{"compound": "Al5PSb3As", "space_group": "Cm", "method": "GGA-PBEsol", "CBM effective mass [m₀]": 0.37}